rhombohedral Ti2Hf4C [R-3m] was studied in isotropic Eliashberg theory in PBEsol, where its superconducting Tc within the isotropic approximation to Eliashberg theory equals 0.0 K.
monoclinic Ag3CsSe2 [C2/m] was studied in r2SCAN+rVV10, where its calculated electronic band gap equals 0.48 eV.
orthorhombic CdHSI [Pmn21] was studied in rev-vdW-DF2, where its atomic volume equals 23.7 A^3/atom.
Within DFT-r2SCAN, NiMnN [P4/mmm] is found to have a largest site-resolved magnetic moment of 3.07 μ_B, a saturation magnetic polarisation Js of 0.00 T, a magnitude of the spin polarization at the Fermi level of 0.0 % and a ferromagnetic stabilization energy relative to the lowest competing magnetic order of -88 meV per magnetic atom.